At the DFT (LDA) level, ordered Rb0.5K0.5AuSe0.5S0.5 in Amm2 (remark: doubtful: it includes the strain energy of another functional's geometry) shows an energy of mixing from RbKAu2S2 and RbKAu2Se2 in the Amm2 structure of 5.543 meV/atom.